1. V3Mg2O8 (100) surface (C2/m, monoclinic), 9.8 Å thick layer: DFT-PBEsol conduction band minimum below the vacuum level 2.88 eV
2. SnGeO4 (110) surface (I41md, tetragonal), 9.2 Å thick layer: r²SCAN+D3(BJ) conduction band minimum below the vacuum level 5.96 eV
3. IrCs2ClBr5 (100) surface (I4mm, tetragonal), 3.7 Å thick layer: DFT-r2SCAN conduction band minimum below the vacuum level 5.79 eV
4. SnGeS2Se2 (P21/m), sheet, 3 layers: rev-vdW-DF2 (remark: doubtful) conduction band minimum below the vacuum level 5.84 eV
5. PoSbBr (P3m1, trigonal), freestanding sheet, layer count 1: HISS+SOC (remark: doubtful) conduction band minimum below the vacuum level 5.55 eV
6. Sr2OTe (110) surface (Cmcm, orthorhombic), 8.1 Å thick layer: HISS+SOC conduction band minimum below the vacuum level 1.77 eV
7. Ge4SSe3 (P21/m, monoclinic), freestanding sheet, 2L: sX-LDA conduction band minimum below the vacuum level 3.70 eV
8. Hf3SnS8 (P2/m), sheet, 1 layer: rVV10 conduction band minimum below the vacuum level 5.79 eV
9. LuFrS2 (11-20) surface (R-3m, rhombohedral), 6.0 Å thick layer: r²SCAN+SOC conduction band minimum below the vacuum level 1.83 eV
10. NpO2 (Fm-3m), (110) surface, 5.6 Å film: DFT-r2SCAN conduction band minimum below the vacuum level 2.62 eV
11. AgCl (R3m), (11-20) surface, 10.4 Å film: WC conduction band minimum below the vacuum level 4.83 eV; vs expt.: AgCl (Fm-3m): electron affinity 3 eV
12. Ga3AlIn4S6Se2, freestanding sheet: DFT-PBEsol conduction band minimum below the vacuum level 4.16 eV
13. PdCsCl3 (010) surface (Ibam, orthorhombic), 13.6 Å thick layer: DFT-r2SCAN conduction band minimum below the vacuum level 3.96 eV
14. LuHOSe (010) surface (P21/m, monoclinic), 3.9 Å thick layer: DFT-PBEsol conduction band minimum below the vacuum level 2.16 eV
15. CrCdTlCl6 (11-20) surface (P312, trigonal), 13.0 Å thick layer: optB88-vdW conduction band minimum below the vacuum level 5.64 eV
16. BiGaPd2Ti2 (110) surface (I-42d, tetragonal), 8.6 Å thick layer: DFT-r2SCAN conduction band minimum below the vacuum level 4.04 eV
17. KSnH (P21/m), (010) surface, 9.2 Å film: sX-LDA conduction band minimum below the vacuum level 2.89 eV
18. Zn2Hg2CdS5 (11-20) surface (R3m, rhombohedral), 8.0 Å thick layer: DFT-PBEsol conduction band minimum below the vacuum level 4.48 eV
19. RhLiRbF6 (11-20) surface (P312, trigonal), 7.9 Å thick layer: DFT-r2SCAN conduction band minimum below the vacuum level 6.95 eV
20. PdAg2F4 (010) surface (P21/c, monoclinic), 8.7 Å thick layer: DFT (LDA) conduction band minimum below the vacuum level 5.13 eV
21. WSSe (Pm), sheet, 4 layers: HISS (remark: doubtful) conduction band minimum below the vacuum level 3.91 eV
22. BiKSeTe (11-20) surface (R3m, rhombohedral), 8.7 Å thick layer: DFT (LDA) conduction band minimum below the vacuum level 3.22 eV
23. Ba2AuN (R3m), (11-20) surface, 6.0 Å film: HISS conduction band minimum below the vacuum level 1.62 eV
24. RuTiO3 (010) surface (P21/m, monoclinic), 11.0 Å thick layer: DFT-r2SCAN conduction band minimum below the vacuum level 3.85 eV